First-principles data

vacuum-separated ZrO2 (111) slab containing 10 cation planes and constructed from the non-centrosymmetric orthorhombic structure (space group Pca2_1), polarization along c, 1 OH⁻ adsorbed on the positive surface and 1 H⁺ on the negative surface per 46 Å² cell; one-shot HSE06 on r2SCAN+rVV10 orbitals and geometries (remark: not checked against measurements; the bare film is only metastable); E_ads per charge pair put on the faces of the bare film by taking up H2O (negative if favourable) -2.607 eV